one Ta atom on suspended single-layer 1H-MoSe2 with two adjacent Se2 double vacancies, each an empty column by HSE06+rVV10 on r2SCAN+rVV10 geometries (remark: the same calculation in r2SCAN+rVV10 missed its lab check) -> transition-state energy relative to the isolated atom, for passage through the sheet -6.99 eV, saddle-point energy for permeation through the sheet, relative to an adatom on the pristine sheet -4.59 eV
one W atom on a defect-free, freestanding hexagonal SiO2 bilayer by HSE06+rVV10 on r2SCAN+rVV10 geometries (remark: the same calculation in r2SCAN+rVV10 missed its lab check; the top is a crossing of two electronic states) -> transition-state energy relative to the isolated atom, for passage through the sheet 1.05 eV
one S atom on free-standing graphene with a single C vacancy whose 3 rim atoms are replaced by N by HSE06-D3(BJ) on r2SCAN+rVV10 geometries (remark: r2SCAN+rVV10 missed the one such barrier measured; bonds of the sheet break open; partly strain, at r2SCAN+rVV10's lattice constant) -> energy of the penetration transition state with respect to the isolated atom 1.11 eV, saddle-point energy for passage through the sheet, relative to the pristine-sheet adatom 1.64 eV
one Pb atom on free-standing monolayer 1T-HfSe2 with one Se vacancy in the upper face by rev-vdW-DF2 on r2SCAN+rVV10 geometries (remark: the same calculation in r2SCAN+rVV10 missed its lab check; may not be converged) -> transition-state energy relative to the isolated atom, for passage through the sheet 0.63 eV, saddle-point energy for permeation through the sheet, relative to an adatom on the pristine sheet 2.81 eV
one chlorine atom on free-standing single-layer hexagonal BN containing a single nitrogen vacancy, relaxed defect asymmetric between its two sides, one designated the upper by r2SCAN+rVV10 (remark: r2SCAN+rVV10 missed the one such barrier measured) -> energy of the penetration transition state with respect to the isolated atom 0.61 eV, ETS for penetration relative to ½ Cl2 1.90 eV, saddle-point energy for passage through the sheet, relative to the pristine-sheet adatom 1.24 eV
one Fe atom on free-standing monolayer 1T-HfS2 with two S vacancies, one in each face and as close as they can be by HSE06+rVV10 on r2SCAN+rVV10 geometries (remark: the same calculation in r2SCAN+rVV10 missed its lab check) -> transition-state energy relative to the isolated atom, for passage through the sheet -1.74 eV, saddle-point energy for permeation through the sheet, relative to an adatom on the pristine sheet 0.94 eV
one O atom on free-standing monolayer h-BN with a four-atom hole (one N and its three neighbours) whose 6 rim atoms are replaced by O by r2SCAN+rVV10 (remark: not checked against measurements; roughly relaxed, and needn't be a minimum or a saddle) -> energy relative to the free atom held at the neck of the widest channel -0.19 eV
one Se atom on free-standing monolayer 1H-MoS2 with two S vacancies, one in each face and as close as they can be by RPBE-D3(0) on r2SCAN+rVV10 geometries (remark: r2SCAN+rVV10 missed the one such barrier measured; bonds of the sheet break open; partly strain, at r2SCAN+rVV10's lattice constant) -> energy of the penetration transition state with respect to the isolated atom -1.05 eV, saddle-point energy for passage through the sheet, relative to the pristine-sheet adatom 0.47 eV
one silicon atom on suspended defect-free graphene by rev-vdW-DF2 on r2SCAN+rVV10 geometries (remark: r2SCAN+rVV10 missed the one such barrier measured; bonds of the sheet break open; partly strain, at r2SCAN+rVV10's lattice constant) -> energy of the penetration transition state with respect to the isolated atom 5.65 eV